According to DFT (LDA), KCuTe(11-20) (P63/mmc) (8.8 Å thick layer) has an ionization potential of 4.21 eV.

According to rVV10, Al3PAsSb (P1) has a computed widest gap near the Fermi level of 0.655 eV and a computed gap between filled and empty levels of 0.655 eV.

According to DFT-HSE06, the (11-20) surface of RaRhF6 (R-3m) (3.8 Å film) has an ionization potential of 8.41 eV.

According to SevenNet-0 (machine-learned potential), Pd2NiAu(11-20) (R-3m) (6.9 Å thick layer) has a surface energy of 1.34 J/m².